DFT results

Crystal  Symmetry  Functional  Remark  Result
Ca3YZn4  P4/mmm  r²SCAN  -  crystallographic density Dx 4.08 g/cm3; energy above the lowest-energy combination of other phases 25 meV/atom; cohesive energy (E_coh) 2.30 eV per atom; DOS(EF) 0.60 per eV per atom
Mg2Ni3O5  Immm  r2SCAN+U  -  crystallographic density Dx 5.50 g/cm3; energy above the lowest-energy combination of other phases 8 meV/atom
FeCoAs  P-62m  r²SCAN  the magnetic order is undecided  total magnetic moment per atom 0.0 μB/atom
ordered Cs0.6Na0.4Cl  Immm  HSE06  -  total magnetic moment per atom 0.0 μB/atom